{"formula": "GaAl₂As₃", "sg": "#156", "case": "+1% equibiaxial strain in (112̄0)", "xc": "HSE06@PBE", "calculated bandgap energy [eV]": 1.7}
{"formula": "VCo₃N", "sg": "#221", "xc": "DFT-PBEsol", "magnetic moment per atom [μB/atom]": 0.9}
{"formula": "HfZr2TiO8", "sg": "C222", "case": "-1% uniaxial strain along [100]", "xc": "rev-vdW-DF2", "electron band mass [m_e]": 0.85}
{"formula": "ordered Si₀.₂₅Ge₀.₇₅C", "sg": "#215", "case": "-1% uniaxial strain parallel to [001]", "xc": "DFT-PBEsol", "lowest q = 0 optical phonon frequency ν_opt (minus sign if imaginary) [cm-1]": 209.8, "direction-averaged optical dielectric constant": 7.760, "direction-averaged n(0)": 2.786}
{"formula": "tin(II) oxide", "sg": "#64", "xc": "DFT (LDA)", "electron band mass [m_e]": 0.28}
{"formula": "VW2CN2", "sg": "Amm2", "xc": "DFT (LDA)", "average DOS within approximately ±0.2 eV of the Fermi level [states/eV per atom]": 0.332}
{"formula": "carborundum", "sg": "#186", "case": "(0001)-plane biaxial strain: +1%, cell clamped out of plane", "measured": "unstrained SiC (3C, F-43m): smallest direct gap = 6.0 eV (298 K)", "xc": "HSE06@PBE", "calculated minimum direct energy gap [eV]": 4.125}
{"formula": "BaZrPI", "sg": "#160", "xc": "DFT-PBEsol", "remark": "doubtful", "average DOS within approximately ±0.2 eV of the Fermi level [states/eV per atom]": 0.378}